First-principles data

Calculations on CrNi2Ag (space group P4/mmm) (at 10 GPa) with MACE-MPA-0 (machine-learned potential) yield a lowest zone-center optical phonon frequency (negative if imaginary) of 104.2 cm⁻¹.